DFT results

hexagonal Zr-Rh-Pd-Al compound Zr3RhPd2Al3(10-10) surface [P-62m, #189], 6.2 Å slab
functional: HSE
work function: 3.50 eV

Mg5YAg6 [P2/m], (001) surface, 21.3 Å film
functional: r²SCAN
work function: 4.08 eV

Y-Hf-Ga compound Y2HfGa2, (100)-oriented film, thickness: approx. 14 Å, indexing: ordered cell
functional: optB88-vdW
work function: 3.38 eV

Ru2YGeSi, (100)-oriented film, approximately 8 Å thick, with Fe on the outermost Ru sites
functional: SOGGA
work function: 4.18 eV

monoclinic Sc5S6 (scandium sulfide) [C2/m, #12], (010) facet, 5.4 Å slab
functional: HSE
work function: 3.29 eV

tetragonal Rh-Pt compound Rh4Pt(100) surface [I4/m, #87], 9.0 Å slab
functional: HSE
work function: 4.91 eV

rhombohedral HfTiV2N4 (hafnium titanium vanadium nitride) [R3m, #160], (11-20) facet, 4.5 Å slab
functional: r2SCAN+SOC
work function: 3.41 eV

tetragonal ScPd7Ge2 (scandium palladium germanide) [I4/mmm, #139], (100) facet, 6.0 Å slab
functional: r²SCAN
work function: 4.54 eV

monoclinic Ta-W-Mo compound Ta3WMo(010) surface [C2/m, #12], 9.1 Å slab
functional: HSE
work function: 4.85 eV

beta-RbCO2(010) surface, 5.6 Å slab
functional: TASK
work function: 3.16 eV

cubic Al3Ti(111) surface, 4.6 Å slab
functional: r²SCAN
work function: 4.40 eV

Mg2Y3Au3In [Amm2], (010) surface, 13.0 Å film
functional: TASK
work function: 3.12 eV

orthorhombic ordered Hf0.7Zr0.3(100) surface [Immm, #71], 9.6 Å slab
functional: HSEsol
work function: 4.27 eV

tetragonal Pt2CaGeSi(100) surface [P4/nmm, #129], 10.6 Å slab
functional: r2SCAN+SOC
work function: 4.13 eV

tetragonal Ni-Cu-Al compound Ni4CuAl3(110) surface [P4/mmm, #123], 6.1 Å slab
functional: HSE
work function: 4.84 eV

monoclinic WSeTe [C2/m, #12], 2D sheet, number of layers: 1
functional: r2SCAN+D3(BJ)
work function: 4.69 eV